Simulation summary

Formula & Space group & Method & Result \\
\hline
Ag2 Ce1 Cs1 F8 & I422 & r2SCAN & shortest Ag–F bond length 2.18 Å; shortest Ce–F bond length 2.28 Å; shortest Cs–F bond length 2.96 Å \\
CsPu$_2$Cl$_6$ & C2/m & r2SCAN+rVV10 & shortest Pu–Cl bond length 2.78 Å; shortest Cs–Cl bond length 3.42 Å \\
Nb2Mo3 & P4/mmm & r2SCAN & smallest molybdenum–molybdenum separation d$_{min}$ 2.74 Å; shortest Nb–Mo bond length 2.77 Å \\
CaAsN & P2$_1$/m & r2SCAN & shortest As–N bond length 1.80 Å; shortest Ca–N bond length 2.36 Å \\
Hf$_5$Sb$_9$ & P4/n & r2SCAN & shortest Hf–Sb bond length 2.91 Å \\
SrRh$_2$Sn$_2$ & I4/mmm & r2SCAN & shortest Rh–Sn bond length 2.60 Å; shortest Sr–Sn bond length 3.49 Å \\
Ho$_8$Rh$_5$C$_{12}$ & C2/m & r2SCAN & smallest carbon–carbon separation d$_{min}$ 1.29 Å; shortest Rh–C bond length 1.95 Å; shortest Ho–C bond length 2.33 Å \\
MnSb$_3$(PO$_4$)$_4$ & Pm & r2SCAN+U & shortest P–O bond length 1.51 Å; shortest Mn–O bond length 1.91 Å; shortest Sb–O bond length 1.96 Å \\
Ba$_5$Mg$_4$Zn & P4/mmm & r2SCAN & shortest Ba–Zn bond length 3.59 Å; shortest Ba–Mg bond length 3.76 Å \\
Rb2CeBr6 & P21/c & r2SCAN+rVV10 & shortest Ce–Br bond length 2.78 Å; shortest Rb–Br bond length 3.46 Å \\
CsNiUS3 & Cmcm & r2SCAN+rVV10 & shortest Ni–S bond length 2.27 Å; shortest U–S bond length 2.65 Å; shortest Cs–S bond length 3.48 Å \\
RbCoInF$_6$ & C2/c & r2SCAN+U & shortest Co–F bond length 1.96 Å; shortest In–F bond length 2.06 Å; shortest Rb–F bond length 2.80 Å \\
BaCaTe$_2$ & I4$_1$/amd & r2SCAN+rVV10 & shortest Ca–Te bond length 3.15 Å; shortest Ba–Te bond length 3.38 Å \\
C$_{10}$H$_4$Cl$_5$NO$_2$S & P$\bar{1}$ & r2SCAN+rVV10 & shortest C–H bond length 1.08 Å; shortest O–N bond length 1.23 Å; smallest carbon–carbon separation d$_{min}$ 1.34 Å; shortest C–Cl bond length 1.70 Å; shortest C–S bond length 1.73 Å \\
Nb$_6$C$_5$O & C2/m & r2SCAN & shortest Nb–C bond length 2.09 Å; shortest Nb–O bond length 2.38 Å \\
Ba$_2$VCl$_6$ & P2$_1$/c & r2SCAN+U+rVV10 & shortest V–Cl bond length 2.48 Å; shortest Ba–Cl bond length 3.09 Å \\
Mg$_2$Cu$_6$Sb$_5$ & I4/mmm & r2SCAN & shortest Cu–Sb bond length 2.57 Å; shortest Mg–Cu bond length 2.79 Å \\
Mn$_2$RuIr$_6$ & P$\bar{1}$ & r2SCAN & smallest iridium–iridium separation d$_{min}$ 2.66 Å; shortest Mn–Ir bond length 2.67 Å; shortest Mn–Ru bond length 2.67 Å \\
SrCaTe$_2$ & P6$_3$/mmc & r2SCAN+rVV10 & shortest Ca–Te bond length 3.18 Å; shortest Sr–Te bond length 3.34 Å \\
ScZr$_2$P$_3$ & Pnma & r2SCAN & shortest Sc–P bond length 2.63 Å; shortest Zr–P bond length 2.64 Å \\
Eu2 N2 Yb1 & P-3m1 & r2SCAN+rVV10 & shortest Eu–N bond length 2.41 Å; shortest Yb–N bond length 2.47 Å \\
La3UO7 & Cmcm & r2SCAN+U & shortest U–O bond length 2.12 Å; shortest La–O bond length 2.35 Å \\
Mg$_{13}$In$_{16}$ & I$\bar{4}$3m & r2SCAN & shortest Mg–In bond length 2.98 Å \\
MnSc$_7$Br$_{12}$ & R$\bar{3}$ & r2SCAN+rVV10 & shortest Mn–Sc bond length 2.41 Å; shortest Sc–Br bond length 2.68 Å \\
Sr$_4$Cu$_3$Zn & Pmm2 & r2SCAN & smallest copper–copper separation d$_{min}$ 2.49 Å; shortest Cu–Zn bond length 2.53 Å; shortest Sr–Cu bond length 3.13 Å; shortest Sr–Zn bond length 3.22 Å \\
Gd2P3N7 & P-421m & r2SCAN & shortest P–N bond length 1.57 Å; shortest Gd–N bond length 2.37 Å \\
trifluorosulfonium tetrafluoroborate ((SF$_3$)(BF$_4$)) & Pnma & r2SCAN+rVV10 & shortest B–F bond length 1.38 Å; shortest S–F bond length 1.53 Å \\
U$_4$P$_3$Se & Pmmm & r2SCAN & shortest U–P bond length 2.80 Å; shortest U–Se bond length 2.87 Å \\
Ag$_4$Au$_4$Ge & I4/mmm & r2SCAN & shortest Au–Ge bond length 2.85 Å; smallest silver–silver separation d$_{min}$ 2.87 Å \\
NaAgCoBr$_4$ & I$\bar{4}$ & r2SCAN+U+rVV10 & shortest Co–Br bond length 2.44 Å; shortest Ag–Br bond length 2.69 Å; shortest Na–Br bond length 2.83 Å \\
La$_2$Rh$_5$P$_2$ & P4/mmm & r2SCAN & shortest Rh–P bond length 2.27 Å; shortest La–Rh bond length 2.95 Å \\
K$_4$Tc$_2$OCl$_{10}$ & I4/mmm & r2SCAN+rVV10 & shortest Tc–O bond length 1.87 Å; shortest Tc–Cl bond length 2.38 Å; shortest K–Cl bond length 3.15 Å \\